Simulation summary

Compound	Space group	Case	Functional	Remark	Calculated VBM–CBM gap [eV]
Heusler TiCo2Al	Fm-3m	-	WC	-	0.00
Hf5In	P-62m	-	BEEF-vdW	-	0.00
ScTiNi6	P4/mmm	-	r2SCAN	-	0.00
(010)-oriented V3Se4 surface	C2/m	6.7 Å film	PBEsol	not the ground state; doubtful	0.00
KIrF6	R-3m	-	r²SCAN+rVV10	-	0.33
Ba3RaF8	Pm-3m	-	r2SCAN	-	7.01
(010)-oriented Rb2Se5 surface	C2/m	8.5 Å film	HSE06	-	1.80
Mg3Y4Bi	R-3m	-	HSE06	-	0.00
(10-10)-oriented Y3Sb2S surface	P-3m1	7.2 Å film	HSE06	-	0.00
(110)-oriented Li2NiIn surface	F-43m	6.5 Å film	PBEsol	-	0.00
Y4InSe3	I4/mmm	(100) surface, 14.5 Å film	r²SCAN+rVV10	-	0.00
(100)-oriented BaPdP surface	I41md	4.4 Å film	r2SCAN	-	0.00